Within PBEsol + Landauer transport, the fcc Ir(111) / 6.9 B atoms per nm² / fcc Ir(111) junction (listed from the bottom up, close-packed rows parallel, the two leads twinned) (remark: the same calculation in r2SCAN missed its lab check on sharp joins of pure metals; an idealized interface) is found to have a resistance-area product of 0.699 fΩ m², a mean electron reflectivity of 57.0 % and a G/A (Landauer) of 0.8151 ×10¹⁵ S/m². the asymmetric 27.8° grain boundary (2 -8 7)/(-10 4 1) (Σ13) in bcc Mo was studied in r2SCAN + Landauer transport (remark: this method missed its lab check), where its resistance-area product equals 0.951 fΩ m², its mean electron reflection probability for incidence from the (2 -8 7) grain equals 52.3 %, its mean electron reflection probability for incidence from the (-10 4 1) grain equals 53.9 % and its G/A (Landauer) equals 0.5588 ×10¹⁵ S/m². hcp Ru(10-10) on both sides of 6.9 Cl atoms per nm² (written bottom/top, parallel close-packed rows) was studied in r2SCAN + Landauer transport (remark: this method missed its lab check on sharp joins of pure metals; an idealized interface; it has moments that may be an artifact), where its resistance-area product equals 1.12 fΩ m², its mean electron reflectivity equals 61.2 % and its G/A (Landauer) equals 0.5485 ×10¹⁵ S/m². Within PBEsol with spin–orbit coupling + Landauer transport, the hcp Ru(0001) / C11b Re2Al(103) junction (listed from the bottom up, matched at 18:6 surface cells, strained by up to 2.8%, close-packed rows parallel) (remark: the same calculation in r2SCAN missed its lab check on sharp joins of pure metals; an idealized interface; a lower structure may exist) is found to have a resistance-area product of 1.50 fΩ m², a mean electron reflection probability for incidence from the lower Ru of 76.6 %, a mean reflection probability, electrons incident from upper Re2Al of 37.9 % and a G/A (Landauer) of 0.3826 ×10¹⁵ S/m². the stack with 4 ML of (110) BCC Ta between bottom and top (110) BCC Mo (from bottom to top, strain no more than 3.1%, close-packed rows aligned) was studied in r2SCAN + Landauer transport (remark: this method missed its lab check on sharp joins of pure metals; an idealized interface), where its resistance-area product equals 0.760 fΩ m², its mean electron reflectivity equals 46.1 % and its G/A (Landauer) equals 0.6072 ×10¹⁵ S/m². Within PBEsol + Landauer transport, the Σ27 (115)[1-10] symmetric tilt grain boundary in rock-salt TiC (remark: the same calculation in r2SCAN missed its lab check on pure metals' clean boundaries) is found to have a resistance-area product of 22.6 fΩ m², a mean electron reflectivity of 87.6 % and a G/A (Landauer) of 0.03881 ×10¹⁵ S/m². Within r2SCAN + Landauer transport, the bcc W(110) / D022 Al3Ti(112) junction (listed bottom to top, 12:3 surface-cell match, strain ≤ 1.1%, close-packed rows parallel) (remark: this method missed its lab check on sharp joins of pure metals; an idealized interface; it has moments that may be an artifact) is found to have a resistance-area product of 2.28 fΩ m², a mean electron reflection probability for incidence from the lower W of 68.8 %, a mean reflection probability, electrons incident from upper Al3Ti of 49.8 % and a G/A (Landauer) of 0.2596 ×10¹⁵ S/m². the C54 TiSi2(001) / CsCl-type IrAl(110) junction (listed from the bottom up, matched at 5:8 surface cells, strained by up to 1.2%, each crystal's close-packed rows turned from the last one's by 23°, with a the shortest axis and c the longest) was studied in LAK + Landauer transport (remark: the same calculation in r2SCAN missed its lab check on sharp joins of pure metals; an idealized interface), where its resistance-area product equals 7.34 fΩ m², its average electron backscattering probability at the interface for incidence from the lower TiSi2 equals 81.2 %, its mean reflection probability, electrons incident from upper IrAl equals 64.7 % and its G/A (Landauer) equals 0.09941 ×10¹⁵ S/m². Within r2SCAN + Landauer transport, the Σ19 (532)[-111] symmetric tilt grain boundary in bcc Nb (remark: this method missed its lab check; may depend on the cell's size) is found to have a resistance-area product of 0.589 fΩ m², a mean electron reflectivity of 52.5 % and a G/A (Landauer) of 0.8926 ×10¹⁵ S/m². Within PBEsol + Landauer transport, the asymmetric 60° grain boundary (0 -1 3)/(3 -2 3) in D023 Al3Zr (remark: the same calculation in r2SCAN missed its lab check on pure metals' clean boundaries; a form of nearly equal energy has another resistance) is found to have a resistance-area product of 2.27 fΩ m², a mean electron reflection probability for incidence from the (0 -1 3) grain of 47.0 %, a mean electron reflection probability for incidence from the (3 -2 3) grain of 50.5 % and a G/A (Landauer) of 0.2148 ×10¹⁵ S/m². the Σ33 (225)[1-10] symmetric tilt grain boundary in fcc Rh was studied in r2SCAN + Landauer transport (remark: this method missed its lab check; a lower structure may exist), where its resistance-area product equals 0.390 fΩ m², its mean electron reflectivity equals 47.8 % and its G/A (Landauer) equals 1.225 ×10¹⁵ S/m². Within LAK + Landauer transport, the fcc Cu(111) / 4 atomic planes of W2N (fcc metal with ordered N in half of its octahedral holes)(001) / fcc Cu(111) junction (lowest layer named first, shared in-plane supercell holding 10:3:10 surface cells, peak strain 1.4%, angle between close-packed rows across the lower interface 14°, across the upper 14°, metal on the two sides in twinned orientations) (remark: the same calculation in r2SCAN missed its lab check on sharp joins of pure metals; an idealized interface) is found to have a resistance-area product of 2.14 fΩ m², a mean electron reflectivity of 70.5 % and a G/A (Landauer) of 0.3290 ×10¹⁵ S/m². the (210) TB in NiSi (MnP structure) was studied in r2SCAN + Landauer transport (remark: this method missed its lab check on pure metals' clean boundaries), where its resistance-area product equals 1.25 fΩ m², its mean electron reflectivity equals 43.4 % and its G/A (Landauer) equals 0.3477 ×10¹⁵ S/m². Within r2SCAN + Landauer transport, the (-6 6 5)/(-7 7 1) asymmetric tilt grain boundary with a 24.7° misorientation about [110] in fcc Cu (remark: this method missed its lab check; a lower structure may exist; may depend on the cell's size) is found to have a resistance-area product of 0.224 fΩ m², a mean electron reflection probability for incidence from the (-6 6 5) grain of 18.3 %, a mean electron reflection probability for incidence from the (-7 7 1) grain of 22.4 % and a G/A (Landauer) of 0.9085 ×10¹⁵ S/m². Within PBEsol with spin–orbit coupling + Landauer transport, the Σ5 (790)/(11 -3 0)[001] asymmetric tilt grain boundary in bcc Ta (remark: the same calculation in r2SCAN missed its lab check) is found to have a resistance-area product of 0.738 fΩ m², a mean electron reflection probability for incidence from the (790) grain of 56.2 %, a mean electron reflection probability for incidence from the (11 -3 0) grain of 57.4 % and a G/A (Landauer) of 0.7700 ×10¹⁵ S/m². the (0001)-oriented NbSi2–O–NbSi2 sandwich with C40-structure leads and 6.7 interlayer atoms per nm² (written bottom/top, parallel close-packed rows) was studied in LAK + Landauer transport (remark: the same calculation in r2SCAN missed its lab check on sharp joins of pure metals; an idealized interface; may not be converged), where its resistance-area product equals 7.48 fΩ m², its mean electron reflectivity equals 71.7 % and its G/A (Landauer) equals 0.09590 ×10¹⁵ S/m². Within LAK + Landauer transport, the bcc W(110)/CsCl-type RuSi(110) interface (bottom-to-top order, 11:6 surface-cell match, maximum strain 2.1%, 9° twist between close-packed rows of successive crystals) (remark: the same calculation in r2SCAN missed its lab check on sharp joins of pure metals; an idealized interface) is found to have a resistance-area product of 4.87 fΩ m², a mean electron reflection probability for incidence from the lower W of 80.6 %, a mean reflection probability, electrons incident from upper RuSi of 61.1 % and a G/A (Landauer) of 0.1454 ×10¹⁵ S/m². the Σ59 (553)[1-10] symmetric tilt grain boundary in CsCl-type IrAl was studied in PBEsol + Landauer transport (remark: the same calculation in r2SCAN missed its lab check on pure metals' clean boundaries; may not be converged), where its resistance-area product equals 7.99 fΩ m², its mean electron reflectivity equals 72.2 % and its G/A (Landauer) equals 0.09039 ×10¹⁵ S/m². the asymmetric 27.8° grain boundary (2 -8 7)/(-10 4 1) (Σ13) in CsCl-type NiAl was studied in LAK + Landauer transport (remark: the same calculation in r2SCAN missed its lab check on pure metals' clean boundaries; a form of nearly equal energy has another resistance), where its resistance-area product equals 0.717 fΩ m², its mean electron reflection probability for incidence from the (2 -8 7) grain equals 43.2 %, its mean electron reflection probability for incidence from the (-10 4 1) grain equals 41.3 % and its G/A (Landauer) equals 0.5895 ×10¹⁵ S/m². the Σ3 (111)[1-10] symmetric tilt grain boundary in L12 Al3Sc was studied in r2SCAN + Landauer transport (remark: this method missed its lab check on pure metals' clean boundaries), where its resistance-area product equals 0.710 fΩ m², its mean electron reflectivity equals 27.9 % and its G/A (Landauer) equals 0.3930 ×10¹⁵ S/m². the (32-51) TB in TaN (WC structure) was studied in PBEsol + Landauer transport (remark: the same calculation in r2SCAN missed its lab check on pure metals' clean boundaries; sensitive to the cell, as the crystal has few channels), where its resistance-area product equals 94.3 fΩ m², its mean electron reflectivity equals 80.9 % and its G/A (Landauer) equals 0.008585 ×10¹⁵ S/m². the Σ65 (810)[001] symmetric tilt grain boundary in fcc Al was studied in PBEsol + Landauer transport (remark: the same calculation in r2SCAN missed its lab check), where its resistance-area product equals 0.230 fΩ m², its mean electron reflectivity equals 26.1 % and its G/A (Landauer) equals 1.137 ×10¹⁵ S/m². the fcc Cu(111) / about 10 Å of melt-quenched Ti3SiN4 / fcc Cu(111) junction (the lowest in energy of 3 small samples, listed from the bottom up, close-packed rows parallel, the two leads aligned) was studied in LAK + Landauer transport (remark: the same calculation in r2SCAN missed its lab check on sharp joins of pure metals; a learned potential made the glass), where its resistance-area product equals 5.40 fΩ m², its mean electron reflectivity equals 85.8 % and its G/A (Landauer) equals 0.1588 ×10¹⁵ S/m². Within PBEsol with spin–orbit coupling + Landauer transport, the fcc-Ir(111)/C11b-MoSi2(110) interface (listed bottom to top, 3:1 surface-cell match, strain ≤ 2.2%, close-packed rows parallel) (remark: the same calculation in r2SCAN missed its lab check on sharp joins of pure metals; an idealized interface; sensitive to the cell, as the crystal has few channels) is found to have a resistance-area product of 11.8 fΩ m², a mean electron reflection probability for incidence from the lower Ir of 96.7 %, a mean reflection probability, electrons incident from upper MoSi2 of 49.5 % and a G/A (Landauer) of 0.06180 ×10¹⁵ S/m².